First-principles data

According to r²SCAN ΔSCF on r²SCAN+rVV10 geometries, a C atom (in C4H12NO3Si; bonded to 3 H and Si) of the adsorbed product of the step O-SiMe2(NMe2)* + O3 → O-SiMe(NMe2)(CH2-OOOH)* (earlier: SiMe2(NMe2)2 binds at O-H and loses NMe2 as HNMe2) on α-cristobalite SiO2(101) with 4.9 single silanols per nm² (coverage 0.61 per nm²) (remark: not checked against measurements; the product may have lower forms) has a C 1s core-level binding energy minus that of C bonded to 3 H and one Si in SiMe2(NMe2)2(g) of 0.55 eV, a C 1s XPS binding energy shift due to initial-state effects, relative to C attached to 3 H and Si in bis(dimethylamino)dimethylsilane (BDMADMS) vapor of 1.04 eV and a C 1s final-state shift referenced to C bonded to 3 H and Si in the free Me2Si(NMe2)2 molecule of -0.49 eV.

At the r2SCAN level, an O atom (bonded to 2 In and 1 Ga; 2.75 Å from the defect) at an O vacancy holding one H (charge -1; as H on metal; the missing O was bonded to 2 Ga and 1 Zn; nearest metals Ga at 1.6 Å, Zn at 1.7 Å, Ga at 2.1 Å, Ga at 3.1 Å and Zn at 3.5 Å) in amorphous InGaZnO4 quenched at 3 K/ps (remark: not checked against measurements; a learned potential made the glass; it may ionize in a larger cell; metals trap two of the electrons, and in HSE06 such forms are almost never as stable as charge +1; without the cell's charged background, about 0.2 eV higher per unit of positive charge; with the core hole its sign may differ) shows an initial-state ΔBE(O 1s) vs. the O mean in the defect-free film of -0.60 eV and an initial-state chemical shift of the O 1s XPS binding energy from the same atom's defect-free value of 0.04 eV.

According to r²SCAN+rVV10, a surface Hf atom (bonded to 6 O, and to N of the adsorbate; 1.4 Å below the adsorbate-free surface's top heavy atom) beside intact adsorbed ZrCp(NMe2)3 on a-HfO2 with OH coverage of 6.7 nm⁻² (coverage 0.84 per nm²) (remark: one small patch, and a learned potential made the glass; a bond of the surface opens) has a minimum Hf–O bond length of 2.06 angstrom, a longest Hf–O bond of 2.29 angstrom and a d(Hf–N_ads) of 2.34 angstrom.

According to r²SCAN+rVV10, a surface Ti atom (bonded to 5 N, and to N of the adsorbate; 0.1 Å below the adsorbate-free surface's top heavy atom) beside intact adsorbed NH3 on clean (100) surface of TiN (coverage 0.86 per nm²) has a minimum Ti–N bond length of 2.08 angstrom, a longest Ti–N bond of 2.13 angstrom and a d(Ti–N_ads) of 2.28 angstrom.

According to rev-vdW-DF2, protonation of adsorbed acac by H2O* to form Hacac* and OH* on Mo(321) (Hacac: acetylacetone (enol), acac: acetylacetonate) has an O-H bond length in the transition state (breaking bond) of 1.22 angstrom, a transition-state O–H distance for the bond being formed of 1.27 angstrom, a ν‡ (magnitude of the imaginary frequency, fixed slab) of 1041 cm⁻¹, a net adsorbate charge at the transition state from Bader analysis of -1.79 e and an E_ZPE(TS) − E_ZPE(IS) of -0.08 eV.

At the LAK on r²SCAN geometries level, an In atom (bonded to 6 O; 3.93 Å from the defect) at an O vacancy (charge +2; the missing O was bonded to 4 In; nearest metals In at 2.2 Å, In at 2.4 Å, In at 2.4 Å, In at 2.4 Å and Zn at 3.6 Å) in In-Ga-Zn oxide (amorphous, 5:1:3 metal atomic ratio) (remark: such values missed their lab check, which had only other elements; a learned potential made the glass) shows an indium-115 quadrupolar coupling C_Q of 100 MHz.

According to rev-vdW-DF2, NH2NH on Ru(0001) with 9.8 preadsorbed NH per nm² (1.02 nm² cell) (remark: the layer rearranges into a higher form than its reference, and a lower one may exist) has a net charge of the adsorbed species by Bader analysis of -0.31 e, a ΔΦ_ads of -0.20 eV and a highest-frequency harmonic mode of the adsorbate of 3325 cm⁻¹.

At the r2SCAN level, a Mn interstitial defect in c-elemental silicon (net spin 5 μB at charge +2 and 4 μB at charge +1) (remark: the carrier changes its orbital on the way; from an extrapolated curve; such barriers missed their lab check, and real ones can be far lower) shows a ΔEb for electron capture, q = +2 (classical, from potential energy curves along the configuration coordinate) of 1.61 eV.

According to r²SCAN + one-dimensional multiphonon theory with HSE06 coupling, a vanadium interstitial defect in germanium-I (net spin 3 μB at charge +2 and 4 μB at charge +1) (remark: other routes probably dominate; such values missed their lab check badly, and real capture can be far faster) has a direct nonradiative multiphonon hole capture cross section at T = 300 K, initial charge state +1 of 2.1e-22 cm².

According to r²SCAN+rVV10, one HCl molecule in methylated silica glass (SiCOH) with three Si atoms per methyl group (simulation cell Si30C10O55H30) (at one cell's lowest site, centred 2.44 Å from the nearest atom of the undisturbed glass, closest contact H to O 1.92 Å) (remark: not checked against measurements; the glass is a bond-switching model) has an incorporation energy relative to the isolated gas species (negative if bound) of -0.45 eV and a vibrational zero-point contribution to the solution energy E_sol of 0.05 eV.

According to HSE06-D3(BJ)//r²SCAN+rVV10, the reaction O-H* + GaCl3 → O-GaCl2* + HCl on amorphous Al2O3 with 7.2×10¹⁴ OH/cm² (1.11 nm² cell) (remark: not checked against measurements; one patch of a glass that a learned potential made; other bonds change too; the slab has a lower form) has an adsorbed-product state energy with respect to the isolated reactants of -1.20 eV, an overall energy change of reaction from isolated reactants to isolated products of -0.83 eV and a by-product desorption energy of 0.37 eV.

At the r²SCAN+rVV10//rev-vdW-DF2 level, the elementary step CCN* + * → CN* + C* on Ir(211) (remark: the same calculation in rev-vdW-DF2 missed its lab check) shows an activation energy (Ea) relative to the adsorbed reactant state of 0.93 eV.